We ran r2SCAN meta-GGA on the F(O)-H(i) complex in C-type yttrium(III) oxide (charge state 0) (remark: such values missed their lab check, which had only other elements) and found that its Y 3d XPS binding energy shift from the pristine host (initial-state approximation, one atom 0.5 Å away from the defect center) is 0.10 eV, its Y 3d XPS binding energy shift from the pristine host (initial-state approximation, one atom 3.6 Å away from the defect center) is -0.02 eV, its Y 3d XPS binding energy shift from the pristine host (initial-state approximation, one atom 3.7 Å away from the defect center) is 0.32 eV, its Y 3d XPS binding energy shift from the pristine host (initial-state approximation, one atom 3.8 Å away from the defect center) is -0.01 eV, its Y 3d XPS binding energy shift from the pristine host (initial-state approximation, one atom 3.9 Å away from the defect center) is 0.29 eV and its initial-state Y 3d core-level binding-energy shift relative to the perfect crystal (single atom 4.0 Å from the defect center, lower value of the 2 inequivalent sites at that distance) is -0.05 eV.